First-principles data

When the gas-phase reaction Ru(EtCp)(dmpd) + SiH(NH2)3 → RuH(dmpd) + Si(NH2)3(cyclo[C(CH2CH3)CHCHCHCH]) (second reactant: a molecular model of a hydride on nitride; surface modeled: silicon nitride; dmpd: 2,4-dimethylpentadienyl) is calculated with ωB97M-V//ωB97X-D3(BJ) (remark: not checked against measurements; the saddle lies below the separated products; another of the model's groups binds in the highest saddle, which may lie too low), the enthalpy barrier at 298 K with respect to the free reactants on the singlet potential energy surface is 178.0 kJ mol⁻¹.
We ran r²SCAN+rVV10 on the etch step (*Ge)(*GeH)2GeH + H2O(g) → (*GeH)2GeH(OH) + *GeH (H2O breaking the Ge-Ge back bond) on Ge(110), with one H on each top Ge atom (1.36 nm² cell) (remark: its k-points omit Γ, so the gap may be too wide; the saddle covers only a later part of the step) and found that its computed energy gap E_g of the thin slab with its surface states at the transition state is 1.87 eV.
When Pca2_1 Hf0.5Zr0.5O2:Si with 3.12% Si on the cation sublattice and 3.12% uncompensated O vacancies on the O sublattice (stress-free, one quasi-random Zr16Hf15SiO62 cell, single domain, axis 1 the long one and 3 along the polarization as counted from fluorite) is calculated with r²SCAN+rVV10 (remark: not checked against measurements), the C44 is 86 GPa, the C55 is 90 GPa and the C66 is 116 GPa.
When the surface reaction cyclo[CCHCHCHCH](ads) → cyclo[CCCHCHCH](ads) + H(ads) on NiAl(110) with mixed Al/Ni termination is calculated with rev-vdW-DF2 (remark: not checked against measurements), the surface reaction energy ΔE, each adsorbate in its own cell is 0.14 eV.
When Ti(CH3)Cl adsorbed on C49 TiSi2(021) with Si termination (a < c < b setting) is calculated with optB88-vdW//rev-vdW-DF2 (remark: the same calculation in rev-vdW-DF2 missed its lab check), the ΔE_form (ref. Ti(s), CH4(g), HCl(g), H2(g)) is -2.15 eV.
We ran HSE06 ΔSCF on r²SCAN+rVV10 geometries on a C atom (in CH3Cl2HfO; bonded to 3 H and O) of the adsorbed product of the step O-HfCl3* + MeOH → O-HfCl2(OMe)* + HCl (earlier: HfCl4 binds at O-H and loses Cl as HCl) on α-cristobalite SiO2(101) surface with 4.9 single silanol groups per nm² (coverage 0.61 per nm²) (remark: its lab check passed, but had no case like this; the product may have lower forms) and found that its BE(C 1s) relative to E_vac of the surface prior to adsorption (single-line experimental calibration) is 292.02 eV.
We ran scalar-relativistic r²SCAN on a two-atom system of uncharged Se and Ta in free space (lowest electronic state found, relative to the separate atoms) (remark: not checked against measurements; lacks spin-orbit coupling, which matters here) and found that its interaction energy ΔE_int at 1 Å is 192.5 eV, its interaction energy ΔE_int at 1.1 Å is 122.5 eV, its interaction energy ΔE_int at 1.2 Å is 78.90 eV, its interaction energy ΔE_int at 1.3 Å is 50.13 eV, its interaction energy ΔE_int at 1.4 Å is 31.00 eV and its interaction energy ΔE_int at 1.5 Å is 18.03 eV.
When the reactant complex of the gas-phase reaction HfI4 + Si(O)(OSiH3)2 → Hf(OSiI(OSiH3)2)I3 (singlet; second reactant: a molecular model of a silanone, which is an Si=O; surface modeled: silica) is calculated with ωB97X-D3(BJ), the length of the Hf–I bond that is cleaved in the reaction is 2.92 Å, the hafnium-iodine bond order from Mayer analysis for the bond that the reaction breaks is 0.62, the separation of the hafnium and oxygen atoms between which the reaction forms a bond is 4.55 Å, the MBO of the Hf–O bond that forms in the reaction is 0.00, the separation of the silicon and iodine atoms between which the reaction forms a bond is 2.53 Å and the MBO of the Si–I bond that forms in the reaction is 0.77.
We ran transition-state theory on r²SCAN+rVV10 on one Cl2 molecule in porous carbon-doped oxide (SiCOH) with a methyl-to-silicon ratio of 2:3 (Si27C18O45H54 supercell) (remark: not checked against measurements; the glass is a bond-switching model; may hold only below about 10^4 Pa; for the intact gas, which may also react with the glass; uncertain by an order of magnitude or more; a real film may be far more permeable; in some cells what the saddle joins is unconfirmed, or one of the path's saddles is unconfirmed, so the barrier may be too low, or the top is approximate, as no saddle converged, or a lower path may be missing, or the barrier is only a lower bound for its path) and found that its lg P at 25 °C (permeability P in mol/(m·s·Pa), dilute permeant, median over 5 cells) is -10.5.
When the L12 Al3Sc Σ5 (210)[001] symmetric tilt boundary with Mg replacing Al (0.89 solute atoms per nm²) is calculated with r²SCAN + Landauer transport (remark: this method missed its lab check on pure metals' clean boundaries; may not be converged), the change in specific resistance relative to the clean grain boundary is 0.1 fΩ m², the RA is 1.64 fΩ m², the electron reflection coefficient R (mean) is 48.6 % and the area-normalized Landauer conductance is 0.2963 ×10¹⁵ S/m².
When a free-standing [100] nanowire (d = 0.63 nm) of platinum (space group Fm-3m, cubic) (8 atoms per repeat, 300 K, current along the wire) is calculated with DFT (PBEsol) (remark: not checked against measurements; another spin state competes), the G_ball (ΔE_F = -0.2 eV) is 4.28 G₀, the G_ball (ΔE_F = -0.1 eV) is 4.60 G₀, the G_ball (ΔE_F = +0.1 eV) is 4.49 G₀ and the G_ball (ΔE_F = +0.2 eV) is 4.64 G₀.
We ran rev-vdW-DF2 on an adlayer of C6H6 on Ru(10-15) (1.69 nm² cell) and found that its work function for an areal density of 0.6 adsorbates per nm² is 4.45 eV, its mean Bader charge per adsorbate at 0.6 per nm² is -0.31 e, its work function for an areal density of 1.2 adsorbates per nm² is 4.11 eV, its mean Bader charge per adsorbate at 1.2 per nm² is -0.36 e, its work function for an areal density of 1.8 adsorbates per nm² is 3.87 eV and its mean Bader charge per adsorbate at 1.8 per nm² is -0.38 e.
When an isolated slab with 6 metal-atom layers built from bulk P21/c ZrO2 in the (010) orientation (with 1 H2O taken up on each face per 27 Å² cell) is calculated with HSE06 on r²SCAN+rVV10 geometries (remark: this method missed its lab check; sensitive to the arrangement of H; the k-mesh can miss a band edge), the E_vac − E_VBM(bulk) on the side with the higher vacuum level is 7.83 eV and the bulk-referenced IP of the surface with the lower vacuum energy is 7.56 eV.
We ran LAK on Ni3Sn-type lanthanum trialuminide (space group P6_3/mmc, hexagonal) (r2SCAN structure) and found that its ballistic-limit conductance per cross-sectional area, current crossing the (0001) plane is 0.466 ×10¹⁵ S/m², its ballistic-limit conductance per cross-sectional area, current crossing the (10-10) plane is 0.228 ×10¹⁵ S/m², its ballistic-limit conductance per cross-sectional area, current crossing the (11-20) plane is 0.229 ×10¹⁵ S/m² and its ballistic-limit conductance per cross-sectional area, current crossing the (10-11) plane is 0.396 ×10¹⁵ S/m².
When substitutional carbon on the oxygen site in monoclinic hafnium oxide (space group P2_1/c, monoclinic) (charge +3, spin 1/2, on the O site with 3 Hf at a mean 2.08 Å, about C1 symmetry, nucleus: Hf with 6 O at 2.02 to 2.28 Å and 1 C at 2.45 Å, 2.45 Å from the atom with the most spin) is calculated with PBEsol on HSE06 geometries (remark: the isotropic part lacks core polarization), the isotropic component of the ¹⁷⁷Hf hyperfine tensor is 60.4 MHz and the dipolar ¹⁷⁷Hf hyperfine coupling constant T (A∥ = a_iso + 2T) is 6.91 MHz.
We ran RPBE//rev-vdW-DF2 on surface decomposition of AlBr2Cl* to AlBrCl* + Br* on the Al termination of Al3Ti(110) (remark: this method puts whole depositions too far uphill) and found that its surface reaction energy ΔE, each adsorbate in its own cell is 0.02 eV.
We ran PBEsol ΔSCF on r²SCAN+rVV10 geometries on a C atom (in CHO2; bonded to H and 2 O) of reacted HCOOH (split into CHO2 (on Mo) and H (on O)) on Mo(110)-(2×1)-O (θ = 1/2, 3-fold hollow sites) (coverage 0.89 per nm²) (remark: not checked against measurements; other products may be lower) and found that its C 1s CLS after adding the surface's pre-adsorption work function (ref. C bonded to H and 2 O in HCOOH gas) is -3.52 eV.
When a nitrogen interstitial in Ru2Al3 (space group I4/mmm, tetragonal) (most stable site, N next to 2 Al and 4 Ru) is calculated with DFT (r2SCAN), the d_min(N-Al) is 1.85 Å, the d_min(N-Ru) is 2.15 Å and the N offset from the nearest ideal Al position is 1.54 Å.
When the etch step (*GeH)(*Si)2SiH + H2O(g) → (*GeH)(*Si)SiH(OH) + *SiH (H2O breaking the Si-Si back bond) on hydrogen-passivated Si0.5Ge0.5(100)-2×1 surface with a single H bonded to every dimer atom (at the Si that starts bonded to H at 1.49, Si at 2.35, Si at 2.36 and Ge at 2.46 Å, whose 2.36 Å bond breaks, 1.22 nm² cell) is calculated with r²SCAN+rVV10 (remark: one random arrangement of the alloy), the dipole change Δμ per cell along the outward surface normal (TS minus starting surface) is 0.21 e Å, the Hirshfeld charge of the reacting O in the TS is -0.14 e, the Hirshfeld charge of the reacting H in the TS is 0.08 e and the shift in the cell's outward dipole moment in the adsorbed-product state, referenced to the surface before the step is 0.16 e Å.
We ran CCSD(T)//ωB97X-D3(BJ) on the process ClNO2(g) + e⁻ → ClNO(g) + O⁺(g) + 2e⁻ (remark: not checked against measurements) and found that its thermochemical threshold E_th(0 K) is 16.39 eV.
We ran r²SCAN+rVV10 on Pbcn-phase HfO2 with Mg substituting 3.12% of the cations, compensated by O vacancies at 1.56% of O sites (clamped to the polar phase's (111) plane at +3% biaxial strain, in its own lowest orientation, one quasi-random Hf31MgO63 cell) and found that its ECN(Mg) is 4.9, its average first-shell bond length of Mg is 2.039 Å, its ECN(Hf) is 5.8, its average first-shell bond length of Hf is 2.086 Å, its ECN(O) is 2.9 and its average first-shell bond length of O is 2.086 Å.
We ran r²SCAN+rVV10//rev-vdW-DF2 on the reaction Mo(C6H6)2(g) + 2 SiH3CH3(g) → MoSi2(s) + 2 C6H6(g) + C2H2(g) + 5 H2(g) (remark: this method missed its lab check, putting depositions too far uphill) and found that its ΔE_el for the reaction is 1.07 eV, its reaction free energy ΔG(T = 200 °C, p_i = 1 bar for each gas) is -2.29 eV, its reaction free energy ΔG(T = 300 °C, p_i = 1 bar for each gas) is -2.88 eV and its reaction free energy ΔG(T = 400 °C, p_i = 1 bar for each gas) is -3.48 eV.
When an overlayer of CN on Al-terminated Al3Ta(110) (1.4 nm² cell) is calculated with r²SCAN+rVV10//rev-vdW-DF2 (remark: not checked against measurements; the surface itself rearranges; lies above a mixture of thinner and denser layers in rev-vdW-DF2), the average formation energy per adsorbate at a coverage of 2.9 nm⁻², relative to gas-phase CH4, NH3 and H2 is 2.44 eV.
When one O atom on free-standing monovacancy (V_C) graphene is calculated with HSE06-D3(BJ) on r²SCAN+rVV10 geometries (remark: barely checked against measurements), the binding energy at the most stable site (relative to the free atom, positive if bound) is 7.73 eV, the energy relative to ½ O2 (at its deepest site) is -5.05 eV and the energy relative to an adatom on the pristine sheet (at its deepest site) is -6.13 eV.